Computed values

| compound | symmetry | system | method | remark | result |
|---|---|---|---|---|---|
| La$_5$Ga$_2$ | C2/c | - | SCAN+rVV10 | - | N(E) within ~0.4 eV of E$_F$ 1.077 states/eV per atom |
| CaRuPtSi2 | I-4m2 | neutral Ru-on-Pt antisite, 25-atom cell | PBEsol | - | N(E) within ~0.4 eV of E$_F$ 0.389 states/eV per atom |
| TaW3Se6Te2 | P-6m2 | neutral Te vacancy, 36-atom cell | HSE06 | - | N(E) within ~0.4 eV of E$_F$ 0.182 states/eV per atom |
| TaNbMo$_5$P$_7$ | P3m1 | point defect $\mathrm{Cl_{P}}$ (site 2 of 7), substituted fraction x = 1/21 | optB88-vdW | - | N(E) within ~0.4 eV of E$_F$ 0.469 states/eV per atom |
| TaNi$_2$Al$_3$ | P4/mmm | - | PBEsol | - | N(E) within ~0.4 eV of E$_F$ 0.412 states/eV per atom |
| CaScAu$_4$Al$_2$ | R-3m | - | HSE06 | - | N(E) within ~0.4 eV of E$_F$ 0.330 states/eV per atom |
| FeCo$_4$Ni$_8$ | C2/m | - | BEEF-vdW | - | N(E) within ~0.4 eV of E$_F$ 1.125 states/eV per atom; spin polarisation near the Fermi level -68.80 %; maximum local spin moment 2.693 μ_B |
| Zr2Ti2CrN5 | I4mm | - | HLE17 | not the ground state | N(E) within ~0.4 eV of E$_F$ 0.398 states/eV per atom; spin polarisation near the Fermi level -4.20 %; maximum local spin moment 3.401 μ_B |
| Pt$_4$Cu$_5$Ge | P-1 | neutral point defect $\mathrm{V_{Pt}}$ (next to 8 Cu, 1 Ge and 3 Pt), 30-atom supercell | r2SCAN | - | N(E) within ~0.4 eV of E$_F$ 0.334 states/eV per atom |
| CrRu$_2$Co | P4/mmm | neutral point defect $\mathrm{Ru_{Cr}}$, 32-atom supercell | r²SCAN+rVV10 | doubtful | N(E) within ~0.4 eV of E$_F$ 0.955 states/eV per atom; spin polarisation near the Fermi level -22.98 %; total magnetic moment per cell 1.939 μ_B; maximum local spin moment 2.646 μ_B |
| IrPt | P4/nmm | neutral point defect $\mathrm{V_{Ir}}$, 32-atom supercell | MS-PBEl | - | N(E) within ~0.4 eV of E$_F$ 1.064 states/eV per atom |
| Ba2Ti5O9 | P4/mmm | - | LDA | - | N(E) within ~0.4 eV of E$_F$ 0.357 states/eV per atom |
| A15 V$_3$Au | Pm-3n | point defect $\mathrm{Mg_{Au}}$, substituted fraction x = 1/8 | HSE06 | - | N(E) within ~0.4 eV of E$_F$ 0.746 states/eV per atom |
| RuIr2NiAl4 | P4mm | Cu substituting for Ir (14-fold site), 1 in 8 | HSE06 | - | N(E) within ~0.4 eV of E$_F$ 0.203 states/eV per atom |
| Co$_2$Ga$_2$Ge | P-3m1 | point defect $\mathrm{Sn_{Ga}}$, substituted fraction x = 1/12 | HSE06 | - | N(E) within ~0.4 eV of E$_F$ 0.414 states/eV per atom |
| AuAg$_2$In | I4/mmm | point defect $\mathrm{Pb_{Ag}}$, substituted fraction x = 1/18 | PBEsol | - | N(E) within ~0.4 eV of E$_F$ 0.279 states/eV per atom |
| Cu$_4$Al$_3$ | R-3 | - | revTPSS | - | N(E) within ~0.4 eV of E$_F$ 0.194 states/eV per atom |
| PtTa$_2$Se$_6$ | - | point defect $\mathrm{W_{Ta}}$ in a sheet, substituted fraction x = 1/6 | r²SCAN+SOC | - | N(E) within ~0.4 eV of E$_F$ 0.182 states/eV per atom |
| Ti$_3$Nb$_3$Si$_4$ | Amm2 | point defect $\mathrm{Hf_{Ti}}$ (6-fold site), substituted fraction x = 1/9 | vdW-DF3-opt1 | - | N(E) within ~0.4 eV of E$_F$ 0.422 states/eV per atom |
| Pt$_2$CuAl | P4/mmm | - | LDA | - | N(E) within ~0.4 eV of E$_F$ 0.208 states/eV per atom |
| La$_3$ZnO | Imma | neutral point defect $\mathrm{La_{Zn}}$, 30-atom supercell | r2SCAN | - | N(E) within ~0.4 eV of E$_F$ 0.728 states/eV per atom |
| Ti$_4$Pd$_4$Zn | I4/mmm | neutral point defect $\mathrm{Zn_{Ti}}$, 27-atom supercell | vdW-DF2 | - | N(E) within ~0.4 eV of E$_F$ 0.976 states/eV per atom |
| W$_3$Si$_5$C$_8$ | Pm | point defect $\mathrm{P_{C}}$ (site 7 of 8), substituted fraction x = 1/16 | HSE06 | doubtful: the cell isn't fully relaxed | N(E) within ~0.4 eV of E$_F$ 0.204 states/eV per atom |
| Y$_4$Co$_4$Ga | C2/m | neutral point defect $\mathrm{Co_{i}}$, 27-atom supercell | HSE06 | - | N(E) within ~0.4 eV of E$_F$ 0.517 states/eV per atom |